Calculated properties

crystal & space group & system & theory & remark & energy of substitution [eV] \\
\hline
C1 Cu1 N1 S1 & P6$_3$mc & vanadium replacing Cu, 1 in 8 & DFT-r2SCAN & - & 0.80 \\
MoPAs & C2/m & Te substituting for P, 1 in 12 & DFT-r2SCAN & - & 1.83 \\
CaMgCu & P31m & Fe substituting for Cu (next to 3 Ca and 6 Mg), 1 in 18 & DFT-r2SCAN & - & 1.32 \\
NbN & P-62m & Ti substituting for Nb (3-fold site), 1 in 18 & OFR2 & doubtful: it includes the strain energy of another functional's geometry & -0.89 \\
N3 Y1 Zr2 & I4/mmm & P replacing N (P$_\text{N}$) (next to 1 Y and 5 Zr), 1 in 15 & DFT-PBEsol & - & 2.50 \\
Cr1 Ni1 P2 Sr1 & I-4m2 & Co replacing Cr (Co$_\text{Cr}$), 1 in 5 & DFT (LDA) & doubtful: it includes the strain energy of another functional's geometry & -0.52 \\
Pb3 S1 Se5 Sn3 & P3m1 & Sb replacing Sn (Sb$_\text{Sn}$) (site 2 of 3), 1 in 12 & DFT-PBEsol & doubtful & 0.90 \\
Cu3 S4 Sb1 & Pmn2$_1$ & Zn replacing Cu (Zn$_\text{Cu}$) (site 1 of 2), 1 in 12 & PET-OMat-S (machine-learned potential) & - & -0.65 \\
Lu1 Nb1 O8 Si2 & I-4 & Ge replacing Si (Ge$_\text{Si}$) (site 2 of 2), 1 in 8 & DFT-HSE06 & doubtful: it includes the strain energy of another functional's geometry & 3.40 \\
B4 Ca2 Ir5 & Fmmm & Cu replacing Ir (Cu$_\text{Ir}$) (site 3 of 3), 1 in 15 & DFT-HSE06 & - & 1.85 \\
SnGe7 & R3 & As substituting for Ge (site 1 of 3), 1 in 28 & DFT-HSE06 & - & 0.02 \\
K2H2FeOF5 & C2/c & Sr substituting for K, 1 in 8 & DFT-PBEsol & - & -2.98 \\